Calculated properties

Calculations on the metal atom (of those within 4 Å) whose 1s level changes most at interstitial H (charge +1) in InGaZnO₄ (amorphous, quench rate = 3 K/ps) with LAK on r²SCAN geometries (remark: such values missed their lab check; a learned potential made the glass; some sites include a lasting rearrangement of the glass) yield a mean absolute ⁷¹Ga quadrupolar coupling constant C_Q over 5 sites where that atom is Ga of 15.8 MHz, a lowest gallium-71 quadrupolar coupling magnitude C_Q across 5 sites where the atom is gallium of 3.3 MHz, a largest magnitude of the ⁷¹Ga quadrupole coupling constant C_Q over 5 sites where the metal is Ga of 33.8 MHz and a std. dev. (1σ) of abs(C_Q) for ⁷¹Ga over 5 sites where the atom is Ga of 11.5 MHz.

With r²SCAN+rVV10, we obtain for the etch step (*Ge)2(*GeH)GeH + MeOH(g) → (*Ge)2(*GeH)Ge(OCH3) + H2(g) (MeOH replacing H) on Ge(100)-(2×1), with one H on each dimer atom (1.28 nm² cell) an outward dipole moment of the cell at the TS relative to the unreacted surface of 0.03 e Å, a Hirshfeld charge at the saddle point on the Ge atom taking part in the reaction of 0.16 e, a Hirshfeld charge at the saddle point on the O atom taking part in the reaction of -0.16 e and a shift in the out-of-plane dipole per cell relative to the pre-step surface (positive toward vacuum, after reaction and loss of any volatile product) of -0.07 e Å.

With LAK on r²SCAN geometries, we obtain for a Zn atom (bonded to 5 O; 3.46 Å from the defect) at an O vacancy holding two H (charge +2; as one H on metal and a hydroxyl; the missing O was bonded to 2 In and 1 Ga; nearest metals In at 2.1 Å, In at 2.4 Å, Ga at 2.4 Å, Ga at 3.2 Å and Zn at 3.5 Å) in amorphous oxide with a metal composition of In:Ga:Zn = 3:1:2 (remark: such values missed their lab check; a learned potential made the glass) a ⁶⁷Zn quadrupole coupling constant (C_Q) of 22.3 MHz.

Calculations on a free-standing (100) film of 8 cation layers cut from anatase (I41/amd) TiO2 (2×1 cell, with 2 H2O taken up on each face per 72 Å² cell) with r²SCAN+rVV10 (remark: not checked against measurements) yield a vertical distance from cation layer 1 to cation layer 2, counted from the surface and averaged over the upper and lower faces of 1.887 Å, a vertical distance from cation layer 2 to cation layer 3, counted from the surface and averaged over the upper and lower faces of 1.924 Å, a vertical distance from cation layer 3 to cation layer 4, counted from the surface and averaged over the upper and lower faces of 1.870 Å and a vertical distance from cation layer 4 to cation layer 5, counted from the surface and averaged over the upper and lower faces of 1.914 Å.

Calculations on orthorhombic intermetallic Ca₂In in Pnma, #62 (geometry optimized at the r²SCAN level, axis convention b < a < c) with LAK yield a specific Sharvin conductance, (111) plane of 0.217 ×10¹⁵ S/m².

With a mean-field microkinetic model on r²SCAN+rVV10//rev-vdW-DF2 (worse than guessing on published processes), we obtain for thermal ALD of MoSi2 on Si-terminated tetragonal MoSi2(112) from MoI4, then SiHCl3, then H2 (doses: 10 Pa for 2 s then 100 Pa for 10 s then 100 Pa for 10 s, with 5 s purges) (remark: this model missed its lab check; growth from the precursor alone may be false; no growth of MoSi2, with solid MoI2 favoured; that may be false, as this functional puts deposition too far uphill; not yet steady) a net Mo gain per ALD cycle at a substrate temperature of 200 °C of -0.014 atoms/nm² and a net Si gain per ALD cycle at a substrate temperature of 200 °C of -0.0057 atoms/nm².

Calculations on Mo((CH3)3CN)(N(CH3)2)2 adsorbed on Mo(110) precovered with 9.1 O per nm² (1.75 nm² cell) with RPBE//rev-vdW-DF2 (remark: the same calculation in rev-vdW-DF2 missed its lab check on clean surfaces) yield a formation energy relative to Mo(s), CH₄(g), NH₃(g) and H₂(g) of 8.85 eV and a weakening of adsorption relative to the clean surface (positive if weaker) of 1.12 eV.

Calculations on monoclinic (P21/c) Hf0.5Zr0.5O2 with Yb on 6.25% of the cation sites and compensating vacancies on 1.56% of the O sites (stress-free, one quasi-random Hf15Zr15Yb2O63 cell) with r2SCAN meta-GGA (remark: not checked against measurements; 4f levels left out) yield a calculated band gap (counting any defect levels) of 3.87 eV.

Calculations on an O atom (bonded to 2 Ga and 1 Zn; 2.91 Å from the defect) at an O vacancy (charge 0; the missing O was bonded to 1 Ga and 2 Zn; nearest metals Ga at 1.5 Å, Zn at 1.7 Å, Zn at 1.7 Å, Zn at 3.4 Å and Zn at 3.4 Å) in amorphous oxide with a metal composition of In:Ga:Zn = 1:1:4 with HSE06 on r²SCAN geometries (remark: such values missed their lab check; a learned potential made the glass) yield a ¹⁷O quadrupole coupling constant (C_Q) of 4.71 MHz.

With ωB97M-V/C-PCM//B3LYP-D4, we obtain for the aqueous cleavage of the Si-O bond of Si(OSiH3)F2-OSiH3 (a cluster model of SiO2) by HF2⁻ with NH4⁺ (3 further explicit waters, etchant at 1 mol/L, its parts already together, associative path) (remark: this method missed its lab check) a free energy of the pre-reaction complex with respect to the isolated reactants at 25 °C of 26.4 kJ mol⁻¹, a free energy of the Si–F bond-forming transition state TS1 relative to the isolated reactants at 25 °C of 38.9 kJ mol⁻¹, a ΔG(INT1, adduct) at 25 °C relative to separated reactants of 10.2 kJ mol⁻¹, a G(TS2) − G(separated reactants) at 25 °C (TS2: Si–F formation + 3 H transfers) of 41.4 kJ mol⁻¹, a Gibbs free energy of the second intermediate (adduct) relative to the separated reactants at 25 °C of 5.8 kJ mol⁻¹ and a TS3 free energy vs. free reactants (Si-O bond rupture, 25 °C) of 17.6 kJ mol⁻¹.

With PBEsol on r²SCAN+rVV10 geometries, we obtain for an Y_Zr + V_O complex at the (010)-plane 180° domain wall in Pca2₁ orthorhombic ZrO₂ (tetragonal mode preserved across the wall, polar layers in registry, charge state +1, defect pair at (0, 0, 0) and (0.25, -0.25, 0.25) in the nonpolar parent cell, 3-fold coordinated O site, one pair per 54 Å² of wall, wall motion with O remaining inside its cation tetrahedron) (remark: not checked against measurements; the defect's form is only metastable; the wall slides freely from some places; uncorrected for its images' field, which can attract the wall) a ΔE_barrier for the DW to pass the defect, overall, easier direction of 0.491 eV and an overall activation energy for the domain wall to cross the defect, harder direction of 0.539 eV.

With transition-state theory on HSE06-D3(BJ)//r²SCAN+rVV10 (no better than guessing on published processes), we obtain for the initial uptake of tricarbonyl(trimethylenemethane)ruthenium after the inhibitor butylphosphonic acid (100 Pa; a layer with a one-molecule gap in each cell wherever it stays) on non-crystalline WO₃ bearing 4.1 surface OH per nm² to mimic the native oxide of W metal in comparison with non-crystalline SiO₂ bearing 4.1 surface OH per nm² (P_prec = 10 Pa) (remark: r2SCAN+rVV10 missed its lab check on sticking probabilities; first steps on ideal surfaces, not a film's selectivity; one patch of a glass that a learned potential made; the limits are for a further step that takes 1 s or no time; the reference surface relaxed to a lower form; the slab has a lower form; this approach missed its lab check on selectivity; uptake on SiO2 may be too high; uptake on oxidised W is rough) a lower bound on log₁₀(r_W,ox/r_SiO₂) for oxidized W at 250 °C of 10.3, a lower bound on log₁₀(r_W,ox/r_SiO₂) for oxidized W at 350 °C of 6.7, an upper limit of log10 of the uptake rate on oxidised W over that on SiO₂ at 250 °C of 12.1 and an upper limit of log10 of the uptake rate on oxidised W over that on SiO₂ at 350 °C of 10.3.

With optB88-vdW//r²SCAN+rVV10, we obtain for the reaction O-H* + Hf(MeCp)2Me(OMe) → O-Hf(MeCp)2(OMe)* + CH4 (Hf(MeCp)2Me(OMe) = methoxo(methyl)bis(methylcyclopentadienyl)hafnium) on hydroxylated monoclinic ZrO2(-111), with 4.5 bridging OH per nm² (1.33 nm² cell) (remark: r2SCAN+rVV10 missed its lab check on barriers; other bonds change too) a transition-state level, with the zero of energy at the separated reactants of -0.97 eV.

With r2SCAN meta-GGA, we obtain for an O atom (bonded to 3 Ga at 1.82 to 1.91 Å) in amorphous Ga₂O₃ (pristine, quenched model 1) (remark: such values missed their lab check; a learned potential made the glass) a ¹⁷O quadrupole coupling constant (C_Q) of 6.19 MHz and an electric field gradient asymmetry parameter of 0.22.

With rev-vdW-DF2, we obtain for the reaction Nb(cyclo[CCHCHCHCH])(Cp)* → Nb(Cp)* + cyclo[CCHCHCHCH]* on Si-terminated NbSi2(10-12) (remark: the barrier may be far too high, as the path may not begin at the reactant's lowest pose) a stretched Nb-C bond length in the TS geometry (bond breaking) of 3.01 Å, a magnitude of the imaginary vibrational wavenumber at the saddle point, slab kept rigid of 154 cm⁻¹, a net Bader charge on the adsorbate in the activated complex of -0.11 e and a ZPE difference between transition state and initial state of -0.06 eV.

Calculations on oxygen vacancy in amorphous In–Ga–Zn–O (In:Ga:Zn = 3:2:1) (mean over 3 sampled sites, local environment of O: 2 In + 2 Ga) with HSE06 hybrid DFT (remark: a learned potential made the glass; not checked against measurements; the RPA puts such levels lower in energy; some of its traps are shallow in r2SCAN, and may ionise in a larger cell) yield a trap depth below E_C of the (+2/0) level, after any downhill migration hop in each charge state of -0.58 eV and a thermodynamic +2/0 transition level measured down from the CBM, both charges on a single site of 0.05 eV.